monoclinic HfO2(001)/amorphous SiO2 stack, Hf atom (bonded to 5 O at 2.00 to 2.63 Å and 1 Hf at 3.24 Å; 1.7 Å from the defect's centre; 1.1 Å into the monoclinic HfO2 from the interface) at an O vacancy (charge 0; 0.7 Å into the monoclinic HfO2 from the interface) in a stack by PBEsol ΔSCF on HSE06 geometries (remark: atoms' shifts narrowly missed their lab check; one small model of the interface; the frozen core made Hf's shifts 21% too large in test molecules) → Hf 4f core-level shift relative to the mean binding energy inside the defect-free monoclinic HfO2 -0.50 eV, initial-state part of the Hf 4f XPS chemical shift, measured from the mean line position within the monoclinic HfO2 with the defect absent -0.17 eV, screening part of the Hf 4f XPS chemical shift, measured from the mean line position within the monoclinic HfO2 with the defect absent -0.33 eV